Simulation summary

Q: What does DFT (r2SCAN) give for cubic Laves phase TbMn$_{2}$?
A: The plasma frequency is 1.47 eV, the rms Fermi velocity is 1.69 ×10⁵ m/s and the resistivity times mean free path is 42.1 ×10⁻¹⁶ Ω m².

Task: estimate the DFT (r2SCAN) result for Ca$_{2}$YSnN (P4/mmm, No. 123).
Answer: permittivity at 633 nm (ε1) 9.5 and permittivity at 633 nm (ε2) 9.4